{"formula": "As4Hg2SiSn", "sg": "I-4", "case": "(110) surface plane", "xc": "r²SCAN+rVV10", "surface energy γ [J/m^2]": 0.63}
{"formula": "In2PbTe4", "sg": "P4/nbm", "xc": "HSE", "calculated energy gap [eV]": 0.76}
{"formula": "AlCl7S", "sg": "Pc", "xc": "diffusion Monte Carlo on cohesion (with LDA's fixed nodes, against r²SCAN+rVV10)", "change in cohesive energy on going from DFT to diffusion QMC [eV/atom]": -0.08}
{"formula": "NaNi3O12Te2", "sg": "P-3", "xc": "r²SCAN", "mass per unit volume [g/cm3]": 5.38, "ΔE vs. competing phases [meV/atom]": 58, "cohesive energy per atom [eV/atom]": 4.03, "total density of states (TDOS) at EF [per eV per atom]": 0.37}
{"formula": "Cs5Fe3Ni2O10", "sg": "Cc", "xc": "r²SCAN+U", "volume per atom [Å³ per atom]": 18.1}
{"formula": "GeIn2Se2", "sg": "P2_1/m", "xc": "r²SCAN+rVV10", "net spin moment [μB per atom]": 0.00}
{"formula": "Ga", "sg": "R-3m", "case": "NSP calculation", "xc": "r²SCAN", "mass per unit volume [g/cm3]": 6.05, "cohesive energy per atom [eV/atom]": 2.76, "total density of states (TDOS) at EF [per eV per atom]": 0.357, "experiment": "Ga (Cmce): cohesive energy = 277 kJ/mol (atomisation enthalpy); Ga (face-centred orthorhombic, Cmce): density = 5.91 g/cm³ (293 K)"}
{"formula": "PdRu3", "sg": "Pmmn", "xc": "r²SCAN", "formation enthalpy [eV/atom]": 0.08}
{"formula": "MnO6Ru2", "sg": "P-31m", "xc": "r²SCAN+U, by a search for non-collinear orders", "total magnetization from a noncollinear calculation [μB per formula unit]": 1.00}
{"formula": "KNa2Sb", "sg": "Pmmn", "case": "(100) surface plane", "xc": "r²SCAN", "surface energy γ [J/m^2]": 0.31}
{"formula": "CCr2Mg", "sg": "P6_3/mmc", "case": "double counting: fixed, bands: pbesol, kelvin: 600", "xc": "PBEsol+DMFT at 600 K with a fixed double counting, paramagnetic", "charge gap of the paramagnetic DMFT solution [eV]": 0.0, "effective mass enhancement from dynamical mean-field theory": 1.47, "DMFT Sommerfeld coefficient per mole of formula units [mJ/(mol K²)]": 20.1, "maximum single-axis long-lived local moment of the paramagnetic phase from DMFT [μB]": 0.48, "maximum root-mean-square z component of the instantaneous local moment in DMFT [μB]": 2.02}
{"formula": "Mn3Zn", "sg": "Pmmn", "xc": "r²SCAN", "mass per unit volume [g/cm3]": 6.61, "ΔE vs. competing phases [meV/atom]": -1, "cohesive energy per atom [eV/atom]": 2.86, "total density of states (TDOS) at EF [per eV per atom]": 0.41}
{"formula": "Al2K2NaO46ScSi14V8", "sg": "P1", "xc": "r²SCAN+U+rVV10", "formation enthalpy [eV/atom]": -2.89}
{"formula": "Hf2NiO6Sr", "sg": "I4/mmm", "xc": "r²SCAN+U", "formation enthalpy [eV/atom]": -3.09}
{"formula": "PbTiO3", "sg": "R-3", "xc": "r²SCAN+rVV10", "net spin moment [μB per atom]": 0.00}
{"formula": "BeFeMo", "sg": "Imma", "xc": "r²SCAN", "shear modulus [GPa]": 117, "elastic modulus [GPa]": 293}
{"formula": "Br4CCs5", "sg": "P-1", "xc": "r²SCAN", "mass per unit volume [g/cm3]": 4.05, "ΔE vs. competing phases [meV/atom]": 62, "cohesive energy per atom [eV/atom]": 3.20}
{"formula": "O3Ru", "sg": "P2_1/c", "xc": "HSE06+D3", "maximum magnetic moment on an individual atom [μB]": 0.42, "saturation magnetisation μ_0M_s [T]": 0.00}
{"formula": "AlCdF7Sr", "sg": "Pnma", "xc": "r²SCAN", "mass per unit volume [g/cm3]": 4.45, "ΔE vs. competing phases [meV/atom]": 15, "cohesive energy per atom [eV/atom]": 4.83}
{"formula": "Cu3MoO3", "sg": "P2_1/m", "xc": "r²SCAN", "mass per unit volume [g/cm3]": 6.37, "ΔE vs. competing phases [meV/atom]": 54, "cohesive energy per atom [eV/atom]": 4.83, "total density of states (TDOS) at EF [per eV per atom]": 0.15}
{"formula": "CaMnTe2", "sg": "P4/nmm", "xc": "r²SCAN", "net spin moment [μB per atom]": 0.00}
{"formula": "AlCa3O12TbTi3", "sg": "Ibca", "xc": "B3LYP", "formation enthalpy [eV/atom]": -3.48}
{"formula": "Be2CoSi", "sg": "I-4m2", "xc": "r²SCAN", "bulk modulus B [GPa]": 188}
{"formula": "InSe", "sg": "C2/c", "xc": "r²SCAN+rVV10", "formation enthalpy [eV/atom]": -0.53, "experiment": "InSe (rhombohedral, R3m): formation enthalpy = -118 kJ/mol (298 K)"}